DFT results

Y0.125Sc0.875VO4 in I4_1/amd, no. 141, randomly mixed alloy; HSE; calculated band gap: 4.19 eV